Within LAK on r2SCAN geometries, a Ga atom (bonded to 4 O; 3.17 Å from the defect) at an O vacancy holding one H (charge +1; as H on metal; the missing O was bonded to 1 In and 3 Ga; nearest metals Ga at 2.1 Å, Ga at 2.1 Å, In at 2.2 Å, Ga at 2.4 Å and Ga at 3.2 Å) in non-crystalline In-Ga oxide of metal composition In:Ga = 1:2 (remark: such values missed their lab check; a learned potential made the glass) is found to have a ⁷¹Ga quadrupole coupling constant (C_Q) of 16.8 MHz.

Within a collision-limit estimate on ωB97M(2)//PBE0-D3(BJ), the gas-phase reaction Hf(NMe2)3(OPh) → Hf(NMe2)3 + OPh (remark: not checked against measurements) is found to have a log10 of the upper-bound first-order rate constant (s⁻¹) in the high-pressure limit at 200 °C of -31.1, a log10 of the upper-bound first-order rate constant (s⁻¹) in the high-pressure limit at 300 °C of -22.3 and a log10 of the upper-bound first-order rate constant (s⁻¹) in the high-pressure limit at 400 °C of -16.1.